{"formula": "low-density a-InGaZnO4 (ρ = 4.75 g/cm³)", "case": "In atom (bonded to 5 O; 2.51 Å from the defect) at interstitial H (charge -1; as a hydroxyl; nearest metals In at 2.5 Å, Zn at 2.5 Å, In at 2.8 Å, Ga at 2.9 Å and In at 3.0 Å)", "xc": "r²SCAN", "remark": "such values missed their lab check, which had only other elements; a learned potential made the glass; metals trap two of the electrons, and in HSE06 such forms are almost never as stable as charge +1", "quadrupole coupling C_Q of ¹¹⁵In [MHz]": 186, "field-gradient asymmetry η": 0.38}